DFT results

1. Ag₂CuSn (No. 59), (100) surface, 9.4 Å thin film: PBE mean distance to the closest neighbouring atom 2.844 Å, distance between the top and bottom atomic planes of the slab 7.300 Å, smallest interatomic separation 2.768 Å
2. 2H-LaBr₂, free-standing 2D crystal, 3 ML: PBE+D3(BJ) mean distance to the closest neighbouring atom 3.035 Å, separation of the outermost nuclei along the surface normal 17.62 Å, mean layer spacing 6.885 Å
3. fluorite-type CoSi₂, (111) surface, 9.2 Å thin film: PBEsol mean distance to the closest neighbouring atom 2.287 Å, distance between the top and bottom atomic planes of the slab 7.593 Å, smallest interatomic separation 2.272 Å
4. ordered HgSe₀.₈Te₀.₂ (No. 119), (100) surface, 6.6 Å thin film: PBEsol mean distance to the closest neighbouring atom 2.635 Å, distance between the top and bottom atomic planes of the slab 5.008 Å, smallest interatomic separation 2.603 Å